r²SCAN gives Hf₀.₅Zr₀.₅O₂ (Pca2₁) ((111)-oriented film at 0% biaxial strain, single Hf₁₆Zr₁₆O₆₄ special quasirandom structure) (remark: not checked against measurements) a mean static permittivity (at fixed strain) of 23.6, a static permittivity normal to the film (at fixed strain) of 23.7, a mean optical permittivity of 4.88, a static permittivity along the long axis a (at fixed strain) of 20.5, a static permittivity along b (at fixed strain) of 25.8 and a static permittivity along the polar axis c (at fixed strain) of 24.5.